Computed values

PBEsol on HSE06 geometries gives an Ir substitutional on Si ($\mathrm{Ir_{Si}}$) in β-Si$_{3}$N$_{4}$ (charge -1, spin 1, about Cs symmetry, nucleus: N with 2 Si at 1.66 Å and 1 Ir at 2.03 Å, 2.03 Å from the atom with the most spin, mean of 2 alike) (remark: the ground state is unsure) an isotropic ¹⁴N hyperfine coupling a of 5.32 MHz, an axial ¹⁴N hyperfine coupling b (A∥ = a + 2b) of 2.22 MHz, a quadrupole coupling eQVzz/h of ¹⁴N of -1.77 MHz and a net spin on the atom (in its Voronoi cell) of 0.158 electrons.
DD-PBE0 on HSE06 geometries predicts that La on Zr's site next to a vacancy of O in monoclinic ZrO2 (P21/c) (charge -2, spin 1/2, on the O site with 3 Zr at a mean 2.09 Å, about C1 symmetry, nucleus: La with 7 O at 2.26 to 3.16 Å, part of the defect, 3.57 Å from the atom with the most spin) (remark: hardly checked against measurements for such a metal; the isotropic part lacks core polarization) has an isotropic ¹³⁹La hyperfine coupling a of 5.43 MHz and an axial ¹³⁹La hyperfine coupling b (A∥ = a + 2b) of 5.63 MHz.
harmonic transition-state theory on rev-vdW-DF2 predicts that the reaction CH3CH2OH* → CH3CHOH* + H* on Ru(0001) precovered with 9.8 O per nm² (1.02 nm² cell) (remark: this method missed its lab check on clean surfaces' barriers; the barrier may be too high, as the path starts above the reactants' lowest state; any barrier to entering the layer is left out) has a log10 of the reaction probability per collision from the gas (300 °C, if the layer doesn't block it) of -3.5.
ωB97X-D3(BJ) predicts that the protolytic elimination of HF from SiF$_{3}$OH + H$_{2}$O to form SiF$_{2}$(OH)$_{2}$ in the gas phase has a Si-O distance (new bond in the first product) of 1.61 Å, a Si-O Mayer bond order (new bond in the first product) of 1.31, a Hirshfeld charge on the Si in the first product of 0.62 e, a H-F distance (new bond in the second product) of 0.93 Å and a H-F Mayer bond order (new bond in the second product) of 0.97.
HSE06 on r2SCAN geometries predicts that a Ga atom (bonded to 5 O; 3.76 Å from the defect) at an O vacancy holding one H (charge -1; as H on metal; the missing O was bonded to 3 In and 1 Ga; nearest metals Ga at 1.5 Å, In at 2.4 Å, In at 2.4 Å, In at 2.5 Å and Ga at 3.6 Å) in a-InGaO (In:Ga = 1:1) (remark: such values missed their lab check; a learned potential made the glass; it may ionize in a larger cell; metals trap two of the electrons, and in HSE06 such forms are almost never as stable as charge +1) has a quadrupole coupling C_Q of ⁷¹Ga of -21.4 MHz.
DFT-HSE06 gives a Pt substitutional on Sn ($\mathrm{Pt_{Sn}}$) in ordered inverse spinel SnZn$_{2}$O$_{4}$ (P4$_{1}$22) (remark: the carriers may be the host's own; a charge may not be stable) a highest stable charge of 1 e.
PBEsol on r2SCAN geometries gives the recoil ejection of Al from the surface of O/Al(111) at a coverage of 14.5 atoms/nm² (Al kicked along the outward surface normal, bonded to the surface by 9 Al-Al and 3 Al-O bonds, 0.72 Å beneath the topmost atom, 0.83 nm² supercell, T = 0 K) (remark: the same calculation in r2SCAN missed its lab check on differences between elements' cohesive energies) a frozen-atom removal energy (to take neutral Al far away with every atom frozen) of 7.86 eV.
transition-state theory on HSE06-D3(BJ)//r2SCAN+rVV10 with a ωB97M-V cluster correction predicts that the etch step (*Si)2(*SiBr)SiBr + Cl(g) → (*Si)2SiBrCl + *SiBr• (Cl• breaking the Si-Si dimer bond) on (2×1)-reconstructed Si(100) carrying one Br on every dimer atom (1.18 nm² supercell) (remark: r2SCAN+rVV10 missed its lab check on barriers; a barrierless path may exist; semilocal DFT tends to lower or remove radicals' barriers) has a log10 of the rate constant of crossing the barrier in s⁻¹ (from the adsorbed state, 25 °C) of 4.3, a log10 of the rate constant of crossing the barrier in s⁻¹ (from the adsorbed state, 250 °C) of 7.8 and a log10 of the rate constant of crossing the barrier in s⁻¹ (from the adsorbed state, 600 °C) of 9.7.
r2SCAN+rVV10 predicts that the reaction W-O + H2 → W-H + H-O of one molecule with one W-O bond in amorphous WO$_{3}$ network (at one 1.69 Å bond picked as typical, with the attacked W bonded to 5 O, and the leaving O to 1 W, at the transition state) (remark: a learned potential made the glass; its cells are open ones, with large voids; reducing the cations instead may be far more favourable; the attacked bond doesn't fully break) has an imaginary wavenumber with the rest of the glass held still of 1445 cm-1, a distance from the attacked W to the leaving O of 1.81 Å, a distance from the attacked W to the molecule's attacking H of 1.93 Å, a distance from the molecule's attacking H to the transferred H of 1.13 Å and a distance from the leaving O to the transferred H of 1.18 Å.
RPBE//rev-vdW-DF2 predicts that adsorbed atomic H on Si-terminated, (112)-oriented tetragonal MoSi$_{2}$ predosed with I to a coverage of 5.6 × 10¹⁴ atoms/cm² (supercell area of 1.24 nm²) (remark: the same calculation in rev-vdW-DF2 missed its lab check on clean surfaces; the surface itself rearranges; the search may have missed a lower arrangement of the layer) has a formation energy (against H2(g)) of -0.05 eV and a change in adsorption energy from the clean surface (positive if weaker) of 0.43 eV.
RPBE//r2SCAN+rVV10 predicts that α-quartz SiO$_{2}$(0001) carrying 9.7 F/nm², where 4.2 O/nm² were each replaced by 2 F (1.44 nm² supercell) has a shift of the vacuum level from the unmodified surface (against the potential deep in the slab) of 0.03 eV.
harmonic transition-state theory on rev-vdW-DF2 gives the surface reaction Rh(cyclo[C(CH$_{2}$)CHCHCHCH])(chd)(ads) → Rh(chd)(ads) + cyclo[C(CH$_{2}$)CHCHCHCH](ads) on Rh(100) (chd: 1,3-cyclohexadiene) (remark: this method missed its lab check on barriers; an adsorbate's ring lies on the surface, and has nearly left its metal) a log10 of the forward rate constant in s⁻¹ (200 °C) of 10.6, a log10 of the forward rate constant in s⁻¹ (300 °C) of 10.9 and a log10 of the forward rate constant in s⁻¹ (400 °C) of 11.1.
binary-encounter-Bethe (BEB) theory on G0W0 levels//ωB97X-D3(BJ) gives gaseous As(NH2)(NHtBu)2 (name: aminobis(tert-butylamino)arsine) (remark: this method missed its lab check) a peak total electron-impact ionization cross section of 35.9 Å².
DFT-HSE06 gives a Hf substitutional on Mo ($\mathrm{Hf_{Mo}}$) in 2H-MoS$_{2}$ (P6$_{3}$/mmc) (remark: spin-orbit coupling matters here, and is left out; less sure for a partly filled d or f shell) a transition level below conduction band (-1/-2) of 0.63 eV.
LAK on r2SCAN geometries predicts that an O atom (bonded to 3 Ga; 3.24 Å from the defect) at an O vacancy holding one H (charge -1; as H on metal; the missing O was bonded to 1 In and 2 Ga; nearest metals Ga at 1.7 Å, In at 1.8 Å, Ga at 2.2 Å, Ga at 3.2 Å and Ga at 3.3 Å) in a-InGaO (In:Ga = 1:5) (remark: such values missed their lab check; a learned potential made the glass; metals trap two of the electrons, and in HSE06 such forms are almost never as stable as charge +1) has a quadrupole coupling C_Q of ¹⁷O of 4.51 MHz.
rev-vdW-DF2//r2SCAN+rVV10 predicts that initially clean rutile GeO$_{2}$(110) with 1.9 O atoms per nm² each replaced by 2 F atoms (1.07 nm² supercell) (remark: sensitive to the slab's thickness) has a shift of the vacuum level from the unmodified surface (against the potential deep in the slab) of 0.50 eV.
DFT-r2SCAN gives Li/V co-doped zinc-blende AlN (12.5% Li and 12.5% V, as fractions of cation sites) (zero pressure, one Al$_{36}$Li$_{6}$V$_{6}$N$_{48}$ SQS) (remark: not checked against measurements) a lattice constant a of 4.400 Å.
r2SCAN ΔSCF on r2SCAN+rVV10 geometries gives a surface N atom (bonded to H and 3 Ti, and to Ti of the adsorbate; level with the adsorbate-free surface's top heavy atom; one of 2 alike) beside the adsorbed product of the step N-Ti(NEtMe)3* + NH3 → N-Ti(NH2)(NEtMe)2* + HNEtMe (earlier: Ti(NEtMe)4 binds at N-H and loses NEtMe as HNEtMe) on TiN(111) with NH adsorbed at 100% of the lattice positions that the next N atoms would occupy (θ = 1.08 nm⁻²) (remark: its lab check passed, but had no case like this; an idealized termination; the product may have lower forms) a core-level N 1s binding energy (from the Fermi level, calibrated to one measured line) of 396.72 eV, a core-level N 1s binding-energy shift (relative to the substrate's own line) of -0.50 eV, an initial-state part of the N 1s shift (relative to the substrate's own line) of -0.95 eV and a final-state (screening) part of the N 1s shift (relative to the substrate's own line) of 0.45 eV.
harmonic transition-state theory on rev-vdW-DF2 predicts that the reaction Co(Me-amd)2* → Co(CH3NC(CH3)NCH2)(Me-amd)* + H* on Co/Si-terminated CoSi2(110) (Me-amd: N,N'-dimethylacetamidinate) (remark: this method missed its lab check on barriers) has a log10 of the forward rate constant in s⁻¹ (200 °C) of 3.7, a log10 of the forward rate constant in s⁻¹ (300 °C) of 5.3, a log10 of the forward rate constant in s⁻¹ (400 °C) of 6.5, a log10 of the backward rate constant in s⁻¹ (300 °C, per site at unit coverages) of 1.6 and a log10 of the reaction probability per collision from the gas (300 °C) of 0.0.
PBEsol on HSE06 geometries predicts that a Ga substitutional on Hf paired with a vacant O site ($\mathrm{Ga_{Hf}}$–$\mathrm{Va_{O}}$) in ordered Hf$_{0.5}$Zr$_{0.5}$O$_{2}$ (Pc) (polar orthorhombic phase, Hf and Zr in alternate (001) planes, charge -2, spin 1/2, on the O site with 2 Hf and 1 Zr at a mean 2.11 Å, about C1 symmetry, nucleus: Hf with 6 O at 2.03 to 2.33 Å, 3.3 Å from the atom with the most spin) has a net spin on the atom (in its Voronoi cell) of 0.102 electrons.
G0W0@ωB97X-D3(BJ)//ωB97X-D3(BJ) gives gaseous MnCp(NH2) (name: amido(cyclopentadienyl)manganese) (remark: not checked against measurements) a binding energy of occupied level 7 (counted from the highest, with levels of like energy grouped) of 11.6 eV, a binding energy of occupied level 8 (counted from the highest, with levels of like energy grouped) of 11.7 eV, a binding energy of occupied level 9 (counted from the highest, with levels of like energy grouped) of 11.9 eV, a binding energy of occupied level 10 (counted from the highest, with levels of like energy grouped) of 12.1 eV, a binding energy of occupied level 11 (counted from the highest, with levels of like energy grouped) of 12.7 eV and a binding energy of occupied level 12 (counted from the highest, with levels of like energy grouped) of 13.1 eV.
DFT-HSE06 gives a Cl substitutional on O paired with an Y substitutional on Al ($\mathrm{Cl_{O}}$–$\mathrm{Y_{Al}}$) in α-Al$_{2}$O$_{3}$ (R$\bar{3}$c) (charge 0, spin 1/2, about C1 symmetry, nucleus: O with 3 Al at 1.83 to 1.97 Å and 1 Y at 2.35 Å, 2.35 Å from the atom with the most spin) (remark: this charge is never the stable one) a net p spin on the atom (in its PAW sphere) of 0.006 electrons.
DFT-r2SCAN predicts that an O atom (bonded to 2 Ga and 2 Zn; 3.52 Å from the defect) at interstitial H (charge -1; as a hydroxyl; nearest metals Ga at 2.4 Å, Ga at 2.5 Å, Ga at 2.6 Å, Ga at 2.6 Å and Ga at 2.9 Å) in a-GaZnO (Ga:Zn = 5:1) (remark: not checked against measurements; a learned potential made the glass; metals trap two of the electrons; includes a lasting rearrangement of the glass; without the cell's charged background, about 0.2 eV higher per unit of positive charge; with the core hole its sign may differ) has an initial-state O 1s binding-energy shift (relative to its element's mean in the defect-free film) of -0.15 eV and an initial-state O 1s binding-energy shift (relative to the same atom without the defect) of 0.30 eV.
G0W0@ωB97X-D3(BJ)//ωB97X-D3(BJ) predicts that gaseous CoCl3 (name: cobalt trichloride) (remark: not checked against measurements) has a binding energy of occupied level 7 (counted from the highest, with levels of like energy grouped) of 12.7 eV, a binding energy of occupied level 8 (counted from the highest, with levels of like energy grouped) of 13.0 eV, a binding energy of occupied level 9 (counted from the highest, with levels of like energy grouped) of 13.5 eV, a binding energy of occupied level 10 (counted from the highest, with levels of like energy grouped) of 13.7 eV, a binding energy of occupied level 11 (counted from the highest, with levels of like energy grouped) of 14.2 eV and a binding energy of occupied level 12 (counted from the highest, with levels of like energy grouped) of 14.5 eV.
rev-vdW-DF2 gives an ordered monolayer of the carboxylic acid C11H5F17O2 (R-COOH → RCOO* + H*, R = 1H,1H,2H,2H-perfluorodecyl, H* on a surface anion) on bare tetragonal SrTiO3(001), TiO2-ended (3.3 molecules/nm², 1 per cell) (remark: this kind of calculation missed its lab check) a monolayer thickness (from the uncoated surface's top atom to the molecules', not counting H) of 14.5 Å.
r2SCAN+rVV10 with PBEsol's Born charges and ε∞ gives perovskite-type BaZrO$_{3}$ in which 1 Ba are replaced by Bi and 1 Ba by K, per 8 formula units (lowest-energy config. found, stress = 0, SG Pm, pseudocubic a ≤ b ≤ c, single domain, 0 K, const. strain) (remark: not checked against measurements; the cell is polar, so this may be a frozen ferroelectric's response) a permittivity between fields of ±1 MV/cm (along a) of 41.3, a polarization induced by 1 MV/cm (along a) of 3.57 μC/cm² and an energy density stored at 1 MV/cm (along a) of 1.79 J/cm³.
DFT-r2SCAN gives an O atom (bonded to 1 In, 2 Ga and 1 Zn; 2.96 Å from the defect) at an O vacancy with one H 3.3 Å away (charge -1; as H on metal; the missing O was bonded to 2 Ga and 1 Zn; the metals nearest to the vacant site are In at 1.5 Å, Ga at 1.8 Å, Zn at 2.1 Å, In at 3.2 Å and Ga at 3.3 Å) in a-InGaZnO (In:Ga:Zn = 1:2:1) (remark: not checked against measurements; a learned potential made the glass; metals trap two of the electrons, and in HSE06 such forms are almost never as stable as charge +1; without the cell's charged background, about 0.2 eV higher per unit of positive charge; with the core hole its sign may differ) an initial-state O 1s binding-energy shift (relative to its element's mean in the defect-free film) of 0.19 eV and an initial-state O 1s binding-energy shift (relative to the same atom without the defect) of -0.03 eV.
DFT-HSE06 predicts that an N vacancy with added F near the interface of Si3N4 on the polar faces of GaN (3.4 Å into the amorphous Si3N4 from interface 1, the Ga face, (0001), of GaN against Si3N4) (remark: one site in one model; not checked against measurements) has a binding energy (positive if bound) relative to interstitial F 4.7 Å into the amorphous Si3N4 (Fermi level at the VBM of GaN) of 5.75 eV, a binding energy (positive if bound) relative to interstitial F 4.7 Å into the amorphous Si3N4 (Fermi level at mid-gap of GaN) of 2.54 eV and a binding energy (positive if bound) relative to interstitial F 4.7 Å into the amorphous Si3N4 (Fermi level at the CBM of GaN) of 1.08 eV.
ωB97M-V/SMD//B3LYP-D4 gives the aqueous cleavage of the Si-O bond of Si(CH2Cl)(CH3)2-OSiH3 (a cluster model of a silylated oxide or low-k film) by F⁻ (3 further explicit waters, etchant at 1 mol/L, associative path) (remark: this method missed its lab check) a Gibbs energy of the reactant complex relative to the separated reactants (25 °C) of 35.3 kJ/mol, a Gibbs energy of the first transition state relative to the separated reactants (Si-F forms, 25 °C) of 80.3 kJ/mol, a Gibbs energy of the intermediate relative to the separated reactants (adduct, 25 °C) of 66.2 kJ/mol, a Gibbs energy of the second transition state relative to the separated reactants (Si-O breaks, 25 °C) of 80.5 kJ/mol and a Gibbs energy of the product complex relative to the separated reactants (25 °C) of 67.1 kJ/mol.
DFT-r2SCAN gives a B substitutional on C paired with a vanadium substitutional on Si in 4H-SiC (P6$_{3}$mc) (global-minimum configuration found for each charge state) (remark: the pair may not be bound; not checked against measurements) a lowest principal value of the elastic dipole (positive if it expands the crystal) (charge -2, Fermi level at the valence band top) of 12.8 eV, a middle principal value of the elastic dipole (positive if it expands the crystal) (charge -2, Fermi level at the valence band top) of 16.1 eV and a highest principal value of the elastic dipole (positive if it expands the crystal) (charge -2, Fermi level at the valence band top) of 16.1 eV.
DFT-r2SCAN predicts that an O atom (bonded to 2 In and 1 Zn; 3.58 Å from the defect) at an O vacancy with one H 4.4 Å away (charge -1; as H on metal; the missing O was bonded to 2 In and 2 Zn; the metals nearest to the vacant site are In at 1.8 Å, In at 2.0 Å, Zn at 2.2 Å, Zn at 3.2 Å and In at 3.5 Å) in amorphous In-Zn oxide (In:Zn = 2:1) (remark: not checked against measurements; a learned potential made the glass; the structure isn't a minimum in HSE06; it may ionize in a larger cell; metals trap two of the electrons, and in HSE06 such forms are almost never as stable as charge +1; without the cell's charged background, about 0.2 eV higher per unit of positive charge; with the core hole its sign may differ) has an initial-state O 1s binding-energy shift (relative to its element's mean in the defect-free film) of -0.14 eV and an initial-state O 1s binding-energy shift (relative to the same atom without the defect) of 0.02 eV.
DFT-r2SCAN predicts that Bi at the Σ13 symmetric tilt grain boundary of bcc Mo with boundary plane (431) and tilt axis [$\bar{1}$11] (Mo substitutional site, 2.9 Å off the boundary plane, 1 solute/1.01 nm²) (remark: this method missed its lab check) has a segregation energy from a substitutional site in bulk Mo (negative if bound) of -0.10 eV.